* Al2Ga6P7As in P3m1, No. 156, +2.25% isotropic strain within the (0001) plane: r²SCAN hole effective mass (harmonic mean over directions) 0.347 m_e, strain energy Es 12.60 meV/atom, average in-plane stress (tensile positive) 4.263 GPa